DFT results

Formula, Symmetry, System, Method, Remark, Result
Mg6GeO8, Fm-3m, Ge-on-Mg antisite defect, r²SCAN with HSE06 band edges, further charges may be stable, "PL FWHM (300 K, hole capture, initial charge 0) 0.77 eV"
Dy2O3, P-3m1, "C on O's site, site 1a at 0 0 0", r²SCAN with HSE06 band edges, further charges may be stable, emission FWHM at 300 K for electron capture in charge state 0 0.54 eV
Sr3Sc2O6, I4/mmm, Sr-on-Sc antisite defect, r²SCAN with HSE06 band edges, -, emission FWHM at 300 K for electron capture in charge state 0 0.68 eV
CaAl2O4, P21/m, Li on Ca's site, r²SCAN with HSE06 band edges, further charges may be stable, emission FWHM at 300 K for electron capture in charge state 0 0.76 eV
β-In2S3, -, "substitutional Mg on the In site, at (0, 0.25, 0.2) on a 8e lattice site", r²SCAN with HSE06 band edges, -, emission FWHM at 300 K for electron capture in charge state 0 0.49 eV
β-K2CO3, C2/c, native O interstitial, r²SCAN with HSE06 band edges, -, "PL FWHM (300 K, hole capture, initial charge -2) 0.67 eV"
Li6Ho(BO3)3, P21/c, "substitutional F on the O site, at (0.41, 0.55, 0.32) on a 4e lattice site", r²SCAN with HSE06 band edges, -, "PL FWHM (300 K, hole capture, initial charge -1) 1.02 eV"
orthorhombic GeS, Pnma, O on S's site, r²SCAN+rVV10 with HSE06 band edges, -, "PL FWHM (300 K, hole capture, initial charge -2) 0.41 eV"